First-principles data

When the etch step (*O)2SiF(OH) + HF(g) → (*O)SiF2(OH) + *OH (HF breaking the Si-O back bond) on amorphous SiO2 with 4.1 OH per nm² (at a site where one Si atom starts bonded to F at 1.59, O at 1.59, O at 1.61, O at 1.63 Å, 1.45 nm² cell) is calculated with rev-vdW-DF2//r2SCAN+rVV10 (remark: not checked against measurements; one patch of a glass that a learned potential made; one site of one small amorphous model; the reference surface relaxed to a lower form; the surface is metastable, as it has a lower form), the E_ads of the reactant prior to reaction (more negative = stronger binding) is -0.68 eV, the reaction energy from the separated reactants to the product is -0.28 eV and the lowest reaction energy found among the sites, separated reactants to product is -0.68 eV.
When the reaction Rh(cod)* + O* → Rh* + cyclo[CH(O)CH2CH2CHCHCH2CH2CH]* on Rh(111) (cod: 1,5-cyclooctadiene) is calculated with rev-vdW-DF2 (remark: this method missed its lab check; a much lower path may exist; only an estimate, as no saddle converged), the transition-state energy relative to the separately adsorbed reactants is 2.49 eV.
We ran PBEsol on r2SCAN geometries on an extra Ba atom in amorphous Al2O3 (charge +2, Fermi level at mid-gap, mean over cells' lowest sites) (remark: not checked against measurements; a learned potential made the glass; the glass settled further in some cells) and found that its dissolution energy relative to bulk Ba is -2.65 eV and its E_sol vs. isolated Ba atom is -4.76 eV.
We ran BEEF-vdW on rescaled rev-vdW-DF2 geometries on one Ga atom replacing one Al atom 4.0 Å under the Al-terminated (110) face of Al₃Ti (remark: the same calculation in rev-vdW-DF2 missed its lab check on pure metals) and found that its energy change on replacing one aluminum atom with gallium drawn from gaseous GaH₃ less 3/2 H₂, the removed atom going to solid aluminum is -1.35 eV.
When the gas-phase reaction Sb(NEtMe)3 → SbH(NEtMe)2 + MeN=CHMe is calculated with transition-state theory on CCSD(T)//PBE0-D3(BJ) (remark: not checked against measurements), the log10[k∞(200 °C)/s⁻¹] is -13.8, the log10[k∞(300 °C)/s⁻¹] is -9.0 and the log10[k∞(400 °C)/s⁻¹] is -5.7.
When an O atom (bonded to 2 Ga and 1 Zn at 1.82 to 2.01 Å) in InGaZnO₄ in a low-density amorphous state at 5.53 g/cm³ (defect-free, quenched sample 6) is calculated with HSE06 on r2SCAN geometries (remark: such values missed their lab check; a learned potential made the glass), the ¹⁷O quadrupolar coupling constant C_Q is 5.17 MHz.
When O-deficient site (V_O) with 2 H added, close to the a-HfO₂/a-InGa₃Zn₂O₈ interface (1.4 Å into the amorphous InGa3Zn2O8 from interface 1) is calculated with HSE (remark: one site in one model; includes a wider rearrangement of the stack; a lower structure may be missing; the passivant doesn't stay bonded at the defect; not checked against measurements), the H binding energy, positive when bound, referenced to 2 separate H_i 4.9 Å into a-InGa₃Zn₂O₈, E_F at the VBM of a-InGa₃Zn₂O₈ is 0.65 eV and the E_B (bound if positive) relative to 2 separate interstitial H atoms at 4.9 Å in a-InGa₃Zn₂O₈, for E_F = E_CBM(a-InGa₃Zn₂O₈) is 0.65 eV.
We ran r²SCAN on an isolated [111] nanowire with a diameter of 0.86 nm, made of W (No. 229) (10 atoms per repeat, 300 K, current along the wire, by projection on atomic spheres) and found that its fraction of the ballistic conductance carried by undercoordinated atoms is 93.0 %.
We ran ωB97M-V//ωB97X-D3(BJ) on gaseous HCNH (name: iminomethyl radical) and found that its C 2p character of the excess-electron orbital in the relaxed anion is 48 %, its N 2p character of the excess-electron orbital in the relaxed anion is 20 %, its C 2s character of the excess-electron orbital in the relaxed anion is 15 %, its H 1s character of the excess-electron orbital in the relaxed anion is 5 %, its fraction of the excess-electron orbital not spanned by the occupied free-atom shells at the anion equilibrium geometry is 9 % and its root-mean-square (RMS) radius of the orbital occupied by the extra electron in the geometry-optimized anion is 1.6 Å.
When AsNiTi (No. 62) (r2SCAN structure, axes b < a < c) is calculated with r2SCAN with spin–orbit coupling, the a-axis ρ₀λ figure of merit in the constant-mean-free-path approximation is 15.8 ×10⁻¹⁶ Ω m², the (ρ₀λ)_b, constant mean free path is 29.1 ×10⁻¹⁶ Ω m², the product of bulk resistivity and electron mean free path for current along c, with constant mean free path is 23.5 ×10⁻¹⁶ Ω m² and the resistivity × mean free path (constant MFP, based on direction-averaged conductivity) is 21.4 ×10⁻¹⁶ Ω m².
We ran r2SCAN+rVV10 on rs-Al₀.₆₇Sc₀.₃₃N with 16.7 cation% B (stress-free, one quasi-random Al24Sc16B8N48 cell) and found that its effective number of nearest neighbors of Al is 5.1, its mean bond length around Al is 2.019 Å, its effective number of nearest neighbors of Sc is 5.5, its mean bond length around Sc is 2.176 Å, its effective number of nearest neighbors of B is 3.0 and its mean bond length around B is 1.486 Å.
We ran rev-vdW-DF2 on the N₂H₄* + F* → NH₂NH* + HF* step on the (111) surface of Ir (remark: this method missed its lab check; a lower minimum lies just before the saddle; the top lies below the separated reactants or products) and found that its transition-state energy relative to the separately adsorbed reactants is -0.02 eV.
When the reaction Hf(OtBu)4 → Hf(OtBu)3* + OtBu* (Hf(OtBu)4 = tetrakis(tert-butoxo)hafnium) at a full inhibitor layer of butanal (bound by butanal → C4H7O* + ½ H2; 3.8 per nm²) on clean Ru(0001) (1.57 nm² cell, gas at 10 Pa) is calculated with transition-state theory on rev-vdW-DF2//r2SCAN+rVV10 (remark: not checked against measurements; the inhibitors move aside, over an unknown barrier; with estimated vibrations), the log10 k_fwd (k_fwd in s⁻¹, adsorbed reactant) at 250 °C is -20.4.
When the gas-phase reaction Te(tBu)Cl → TeCl + tBu is calculated with a collision-limit estimate on ωB97M-V//PBE0-D3(BJ) (remark: not checked against measurements; spin-orbit coupling is treated only roughly), the upper bound on log10(k∞/s⁻¹) at 200 °C is -2.9, the upper bound on log10(k∞/s⁻¹) at 300 °C is 0.9 and the upper bound on log10(k∞/s⁻¹) at 400 °C is 3.6.
When CCHNC* → CHC* + CN* on Ni(111) is calculated with RPBE//rev-vdW-DF2, the E_TS − E_IS, with the adsorbed reactant as initial state is 1.25 eV.
We ran r2SCAN+rVV10 on wurtzite Al0.75Sc0.25N with La on 8.33% of the cation sites (stress-free, one quasi-random Al32Sc12La4N48 cell, lowest unconstrained path found for polarization reversal in 48 formula units) (remark: not checked against measurements) and found that its energy barrier to polarisation reversal, ΔE_b is 59.9 meV per formula unit.
We ran r2SCAN+rVV10 on a surface Ru atom (bonded to H, 6 Al and 4 Ru, and to Si of the adsorbate; 0.1 Å above the adsorbate-free surface's top heavy atom) beside reacted SiHCl3 (split into Cl2Si (on Ru), H (on Ru) and Cl (on Al and Ru)) on clean (110)-oriented RuAl surface (coverage 1.00 per nm²) (remark: other products may be lower) and found that its d_Ru-H is 1.75 Å, its min. Ru-Al bond distance is 2.58 Å, its longest Ru–Al bond length is 2.65 Å, its smallest bonded Ru–Ru distance is 2.95 Å, its d_max(Ru–Ru) is 3.03 Å and its Ru(surface)-Si(adsorbate) bond distance is 2.30 Å.
We ran transition-state theory on HSE06-D3(BJ)//r2SCAN+rVV10 on the reaction NH3(g) + C2H5* → NH2* + C2H6(g) (exchange with a surface group; the molecule's H atom bonds to the surface group's C atom, and the rest of the molecule stays on the surface) at a surface Ga atom on otherwise H-covered GaN(0001) (H on three top atoms in four, a neighbouring Ga bears H, 1.05 nm² cell) (remark: not checked against measurements) and found that its log rate (base 10, s⁻¹ per free site) with the gas at 1 Torr as the initial state, at 700 °C is 2.1, its log rate (base 10, s⁻¹ per free site) with the gas at 1 Torr as the initial state, at 900 °C is 2.2, its log rate (base 10, s⁻¹ per free site) with the gas at 1 Torr as the initial state, at 1100 °C is 2.3, its log₁₀ of the first-order rate constant for reaction from the adsorbed state, in s⁻¹, at 700 °C is 3.2, its log₁₀ of the first-order rate constant for reaction from the adsorbed state, in s⁻¹, at 900 °C is 4.8 and its log₁₀ of the first-order rate constant for reaction from the adsorbed state, in s⁻¹, at 1100 °C is 5.9.
We ran scalar-relativistic CCSD(T) on an isolated neutral C–W atom pair (lowest electronic state found, relative to the separate atoms) (remark: not checked against measurements; lacks spin-orbit coupling, which matters here) and found that its interaction energy at a separation of 0.8 Å is 123.1 eV, its interaction energy at a separation of 0.9 Å is 70.07 eV, its interaction energy at a separation of 1 Å is 39.32 eV, its interaction energy at a separation of 1.1 Å is 20.81 eV, its interaction energy at a separation of 1.2 Å is 9.445 eV and its interaction energy at a separation of 1.3 Å is 2.545 eV.
When (Bi, Ta) co-doped anatase TiO₂ (1 Bi_Ti + 1 Ta_Ti in 8 f.u.) (lowest arrangement found, stress-free, space group P1, the ideal anatase cell's axes a ≤ b) is calculated with DFT-LDA (remark: the same calculation in PBEsol on the r2SCAN+rVV10 structure missed its lab check), the optical relative permittivity parallel to a is 6.60, the bb component of the electronic dielectric tensor is 6.55 and the high-frequency relative permittivity parallel to the c axis is 6.09.
When the elementary step CHCHCH* → C₂H₂* + CH* on Si-terminated PtSi(011) (b < a < c setting) is calculated with optB88-vdW//rev-vdW-DF2 (remark: not checked against measurements; the surface itself rearranges), the reaction energy at infinite separation of the adsorbed species is 1.28 eV.
We ran PBE0-D4//rev-vdW-DF2 on the sublimation Ga2(C6H9F3NO)2(Me)4(s) → Ga2(C6H9F3NO)2(Me)4(g) (C6H9F3NO has SMILES CC(C)(C)N=C([O-])C(F)(F)F) (molecular crystal, space group P21/c, 2 formula units per primitive cell, hypothetical packing copied from the Al analogue, an ordered model of a disordered crystal) (remark: the same calculation in rev-vdW-DF2 missed its lab check on differences between like compounds) and found that its magnitude of the static lattice energy (vibrations neglected) is 106.4 kJ/mol, its ΔH_sub(298 K) estimated as ΔE_static − 2RT is 101.4 kJ/mol and its DFT-D4 dispersion term in the electronic sublimation energy is 128.0 kJ/mol.
We ran RPBE on Si-for-Ti substitution at the coherent TiSi₂(C54)(001)/O-terminated SiO₂(α-quartz)(0001) interface (one antisite atom per 0.59 nm², matched at 1:1 surface cells, rotated by 0.1°, SiO2 strained by -2.9% and -3.4%, with a the shortest axis and c the longest) (remark: not checked against measurements; an idealized interface, with no sites tried inside the SiO2; the antisite atom relaxes over 1 Å off that site) and found that its solute binding energy at the most stable site relative to a substitutional site in bulk TiSi₂, negative if bound is -3.21 eV.
When a slab model of the orthorhombic Pbcn Hf₀.₅Zr₀.₅O₂ (111) surface (free-standing, 5 cation layers) (indexed on a 4.9 × 5.7 × 5.2 Å cell, Hf and Zr in alternate planes, with 4 H2O taken up on each face per 48 Å² cell) is calculated with r2SCAN+rVV10 (remark: not checked against measurements; some molecules are loosely bound and turn easily; sensitive to the arrangement of H), the mean cation–anion bond length in cation layer 1 (numbered from the higher-vacuum-level side) is 2.086 Å, the mean cation–anion bond length in cation layer 2 (numbered from the higher-vacuum-level side) is 2.088 Å, the mean cation–anion bond length in cation layer 3 (numbered from the higher-vacuum-level side) is 2.089 Å, the mean cation–anion bond length in cation layer 4 (numbered from the higher-vacuum-level side) is 2.088 Å and the mean cation–anion bond length in cation layer 5 (numbered from the higher-vacuum-level side) is 2.087 Å.
When an O atom (bonded to 1 In, 1 Ga and 2 Zn at 1.87 to 2.18 Å) in a-In–Ga–Zn–O with cation ratio In:Ga:Zn = 2:1:1 (defect-free, quenched sample 1) is calculated with HSE06 on r2SCAN geometries (remark: such values missed their lab check; a learned potential made the glass), the ¹⁷O quadrupolar coupling constant C_Q is -2.01 MHz.
When gaseous BH2(iPr) (name: isopropylborane) is calculated with ωB97X-D3(BJ), the centre-to-ligand B–H distance is 1.203 Å, the centre-to-ligand B–C distance is 1.558 Å, the ∠C–B–H is 121 ° and the θ(H–B–H) is 118 °.
We ran BEEF-vdW on rev-vdW-DF2 geometries on an ordered monolayer of the amine C18H39N (R-NH2 → RNH2*, R = octadecyl) on clean Mo(110) (4.77 molecules per nm², 1 per cell) (remark: not checked against measurements) and found that its average reaction energy per adsorbate (uncoated surface and gas as reference, negative = favourable) is -1.97 eV and its bare-substrate work function is 4.79 eV.
We ran HSE on Al₀.₇₅Sc₀.₂₅N (wurtzite), In content 12.5% of cation sites (stress-free, one quasi-random Al30Sc12In6N48 cell) (remark: not checked against measurements) and found that its unit-cell edge length a is 3.267 Å and its lattice constant c is 5.110 Å.
We ran GGA-PBEsol on structurally amorphous Mo₆₀Si₁₅N₂₅ (melt-quenched) (remark: a learned potential made the glass) and found that its N(E_F) is 0.57 states/(eV atom).
When a Zn atom (bonded to 4 O; 2.55 Å from the defect) at interstitial H (charge +1; as a hydroxyl; nearest metals Zn at 2.4 Å, Zn at 2.6 Å, Zn at 2.6 Å, In at 2.7 Å and In at 2.8 Å) in a-InZnO (In:Zn = 1:2) is calculated with LAK on r2SCAN geometries (remark: such values missed their lab check; a learned potential made the glass), the ⁶⁷Zn C_Q is 15.2 MHz.
When an N atom (bonded to 2 H and N, and to Cu of the surface; one of 2 alike) of intact adsorbed N2H4 on clean Cu(111) (coverage 1.14 per nm²) is calculated with PBEsol ΔSCF on r2SCAN+rVV10 geometries, the Fermi-referenced N 1s XPS binding energy calibrated to a single measured peak is 400.91 eV.
When the second transition state in the aqueous oxidation of the Ge-Si bond of GeH2(SiH3)-SiH3 (a cluster model of SiGe) by HO2⁻ (6 further explicit waters, etchant at 1 mol/L, multistep oxidation; at this point: Ge-O forms, Ge-Si breaks, O-O breaks and H transfer) is calculated with ωB97M-V/SMD//B3LYP-D4, the Ge-Si WBO (bond to leaving group) is 0.50, the IAO partial charge of the central Ge is -0.11 e, the intrinsic atomic orbital (IAO) charge of the departing silicon is 0.79 e and the WBI(Ge–O, forming) is 0.15.